* ordered Sb₂Se₁.₅Te₁.₅ [Pmn2₁, No. 31], under biaxial strain of -1% in the (010) plane: HSE06@PBE calculated smallest direct gap 0.739 eV
* CsPbClI₂ [Pmmm, No. 47]: HSE06 calculated smallest direct gap 3.141 eV
* K₅NaTe₃ [P6̄2m, No. 189]: HSE06@PBE calculated smallest direct gap 1.763 eV
* Ge₂Al₂O₅ [P3̄m1, No. 164], lattice parameters set to Ge₂Ga₂O₅ values: LDA calculated smallest direct gap 1.014 eV
* NaCl-type calcium telluride: GW (G0W0@PBE) calculated smallest direct gap 4.111 eV
* RbNaSe [F-43m]: HSE06@PBE calculated smallest direct gap 2.751 eV
* rock-salt silver bromide [Fm3̄m, No. 225]: PBEsol calculated smallest direct gap 2.584 eV [experiment: AgBr (phase not stated): smallest direct gap = 4.44 eV (4.2 K, exciton peak plus binding energy, optical absorption)]
* Bi2S3 [R-3m]: PBE0@PBE calculated smallest direct gap 1.622 eV [experiment: Bi2S3 (Pnma): smallest direct gap = 1.7 eV (electrodeposited film)]